At the RPBE//r2SCAN+rVV10 level, the etch step (*Ge)2GeCl2 + HF(g) → (*Ge)GeCl2F + *GeH (HF breaking the Ge-Ge back bond; once the site has reacted with 1 Cl2) on (2×1) Ge(100) with one chlorine atom chemisorbed on each atom of the surface dimers (lateral cell size: 1.28 nm²) (remark: r2SCAN+rVV10 missed its lab check on barriers; includes the strain of a crowded layer) shows a forward barrier from the adsorbed state of 0.47 eV, a saddle-point energy relative to the separated-reactant asymptote of 0.66 eV, a reverse activation energy of 0.81 eV and an overall activation energy (maximum energy increase from any state to any subsequent state) of 0.66 eV.